DFT results

According to PBE, the (110) surface plane of zinc-blende indium monoantimonide (F-43m) (4.7 Å film) has an E$_{vac}$ − E$_{VBM}$ of 4.80 eV. Experiment gives it an ionisation energy of 4.84 eV (single crystal, (110) face, 1x1 surface).

At the PBEsol level, a sheet of Ga4TeSe3 (remark: doubtful) shows an E$_{vac}$ − E$_{VBM}$ of 5.58 eV.

According to PBE, a (110) slab of caesium chloride (about 14 Å thick, with Br for the outermost Cl) has an E$_{vac}$ − E$_{VBM}$ of 5.16 eV.

According to r2SCAN, the (010) surface of demicheleite-(I) (BiSI) (Pnma) (6.3 Å film) has an E$_{vac}$ − E$_{VBM}$ of 5.80 eV. In experiments on BiSI (Pnma), the ionisation energy is 6.1 eV (approximate; BiOI contamination observed on sample surface).